Simulation summary

Calculations on Al(Mg) Σ11 (113)/[1-10] symmetric tilt grain boundary, fcc Al host with Mg at the boundary (substitutional at an Al site 2.5 Å from the GB plane, one solute per 0.93 nm²) with r²SCAN (remark: this method missed its lab check) yield a solute segregation energy, referenced to a substitutional site in bulk Al (negative values favour segregation) of 0.01 eV.